AlGa2As2Sb in No. 156 (+0.5% uniaxial strain along [11-20]) was studied in DFT (PBEsol), where its lowest optical phonon at the zone centre (negative if imaginary) equals 45.53 cm⁻¹.